Computed values

[DFT (PBE)] (1 0 0)-oriented LaIrGe3 surface (I4mm), film thickness 11.2 Å: density of states N(E) averaged over approximately E_F ± 0.2 eV = 0.374 states/eV per atom
[DFT (PBEsol)] MgAl4 (C2/m), (001) surface, 6.2 Å film: density of states N(E) averaged over approximately E_F ± 0.2 eV = 0.454 states/eV per atom
[DFT-LDA] (1 0 0)-oriented LaNi2P2 surface (I4/mmm), film thickness 6.0 Å: density of states N(E) averaged over approximately E_F ± 0.2 eV = 0.782 states/eV per atom
[r2SCAN meta-GGA] (1 1 0)-oriented PdSn4 surface (Ccce), film thickness 5.6 Å: density of states N(E) averaged over approximately E_F ± 0.2 eV = 0.362 states/eV per atom
[DFT (PBEsol)] (1 0 0)-oriented LiMnAs surface (P4/nmm), film thickness 9.6 Å (remark: not the ground state): density of states N(E) averaged over approximately E_F ± 0.2 eV = 0.495 states/eV per atom, spin polarisation in the vicinity of the Fermi level = -7.97 %, maximum atom-resolved spin moment = 2.918 μ_B
[r2SCAN+D3(BJ)-ATM] (0 1 0)-oriented W2MoN3 surface (Cm), film thickness 7.2 Å: density of states N(E) averaged over approximately E_F ± 0.2 eV = 0.537 states/eV per atom
[DFT (PBE)] (1 0 0)-oriented CrGeTe2 surface (Pnnm), film thickness 6.8 Å (remark: doubtful): density of states N(E) averaged over approximately E_F ± 0.2 eV = 0.197 states/eV per atom, spin polarisation in the vicinity of the Fermi level = 83.75 %
[DFT (PBE)] (1 0 0)-oriented PdNiGe2 surface (Pmn2_1), film thickness 3.5 Å: density of states N(E) averaged over approximately E_F ± 0.2 eV = 0.577 states/eV per atom
[DFT (PBEsol)] Ni2GeSi (P21/m), (010) surface, 6.7 Å film: density of states N(E) averaged over approximately E_F ± 0.2 eV = 0.426 states/eV per atom
[DFT-LDA] (0 0 1)-oriented B27-TiB surface, film thickness 6.7 Å: density of states N(E) averaged over approximately E_F ± 0.2 eV = 0.803 states/eV per atom
[r2SCAN meta-GGA] (0 0 1)-oriented rock-salt LuBi surface (Fm-3m), film thickness 12.3 Å: density of states N(E) averaged over approximately E_F ± 0.2 eV = 0.087 states/eV per atom
[DFT (PBE)] (11-20)-oriented WC-type MoN surface (P-6m2), film thickness 5.7 Å: density of states N(E) averaged over approximately E_F ± 0.2 eV = 0.478 states/eV per atom
[WC] ZnPb (Pm-3m), (110) surface, 7.8 Å film: density of states N(E) averaged over approximately E_F ± 0.2 eV = 0.503 states/eV per atom
[DFT (PBE)] TiVO4 (Cmmm): density of states N(E) averaged over approximately E_F ± 0.2 eV = 0.491 states/eV per atom, spin polarisation in the vicinity of the Fermi level = 99.81 %, maximum atom-resolved spin moment = 0.946 μ_B
[r2SCAN meta-GGA] (0 1 0)-oriented MgAl2 surface (Cmmm), film thickness 18.9 Å: density of states N(E) averaged over approximately E_F ± 0.2 eV = 0.393 states/eV per atom
[DFT (PBEsol)] (0 0 1)-oriented Ni3Al4 surface (C2/m), film thickness 18.6 Å: density of states N(E) averaged over approximately E_F ± 0.2 eV = 0.395 states/eV per atom
[DFT (PBEsol)] CoCu4, (100) surface slab, slab thickness ca. 7 Å, Miller indices {211} in the underlying cubic lattice, Ag substitution at the outermost Cu positions: density of states N(E) averaged over approximately E_F ± 0.2 eV = 0.855 states/eV per atom, spin polarisation in the vicinity of the Fermi level = -55.54 %, maximum atom-resolved spin moment = 1.559 μ_B
[DFT-LDA] MgCuAl2, (001) surface slab, thickness ~14 Å, Ti replacing the outermost Al atoms: density of states N(E) averaged over approximately E_F ± 0.2 eV = 0.635 states/eV per atom, spin polarisation in the vicinity of the Fermi level = 46.57 %, maximum atom-resolved spin moment = 0.996 μ_B
[DFT (PBEsol)] Co2Al (P-3m1): density of states N(E) averaged over approximately E_F ± 0.2 eV = 1.073 states/eV per atom, spin polarisation in the vicinity of the Fermi level = -51.20 %, maximum atom-resolved spin moment = 1.698 μ_B
[r2SCAN meta-GGA] (11-20)-oriented TiNbInC surface (P-6m2), film thickness 4.7 Å (remark: doubtful): density of states N(E) averaged over approximately E_F ± 0.2 eV = 0.481 states/eV per atom
[PBE+D3(BJ)] (11-20)-oriented GaAlAsBi surface (R3m), film thickness 6.5 Å (remark: doubtful): density of states N(E) averaged over approximately E_F ± 0.2 eV = 0.115 states/eV per atom
[DFT (PBE)] (0 1 0)-oriented NbMnP surface (Pnma), film thickness 7.2 Å: density of states N(E) averaged over approximately E_F ± 0.2 eV = 0.919 states/eV per atom, spin polarisation in the vicinity of the Fermi level = -16.63 %, maximum atom-resolved spin moment = 3.011 μ_B
[vdW-DF-cx] (0 0 1)-oriented MnP-type RhGe surface, film thickness 13.0 Å: density of states N(E) averaged over approximately E_F ± 0.2 eV = 0.446 states/eV per atom
[r2SCAN meta-GGA] TiW4 (C2/m): density of states N(E) averaged over approximately E_F ± 0.2 eV = 0.607 states/eV per atom